First-principles data

Compound; System; Theory; Remark; Quadrupole coupling C_Q of ¹⁷O [MHz]
amorphous InGaZnO4 of low density (4.75 g/cm³); "O atom (bonded to 2 Ga and 1 Zn; 3.56 Å from the defect) at an O vacancy holding one H (charge -1; as H on metal; the missing O was bonded to 2 In, 1 Ga and 1 Zn; nearest metals Ga at 1.7 Å, Zn at 2.6 Å, In at 2.6 Å, In at 3.0 Å and Zn at 3.4 Å)"; HSE06 on r2SCAN geometries; "such values missed their lab check; a learned potential made the glass; it may ionize in a larger cell; metals trap two of the electrons, and in HSE06 such forms are almost never as stable as charge +1; includes a lasting rearrangement of the glass"; 4.96